Formula & Space group & Theory & r2SCAN Eg w/o SOC [eV] & expt. \\
\hline
orthorhombic BeSnN₂ & Pna2₁, #33 & r2SCAN & 1.80 & - \\
hexagonal zinc telluride & P6₄22, #181 & r2SCAN & 1.08 & ZnTe (F-43m): band gap = 2.26 eV (298 K) \\
C16H40Br6Mg4O5 & I-4 & r2SCAN & 5.75 & - \\
YPSe2S2 & P-1 & r2SCAN & 1.72 & - \\
monoclinic Li₂P₃ & C2/m, #12 & r2SCAN & 1.07 & - \\
orthorhombic KNaGeF₆ & Pnma, #62 & r2SCAN & 7.17 & - \\
NaCa2Al2(PO4)2(OH)F4·2H2O & P21/m & r2SCAN & 6.43 & - \\
monoclinic LiAg₃Pd₃O₈ & C2/m, #12 & r2SCAN & 0.07 & - \\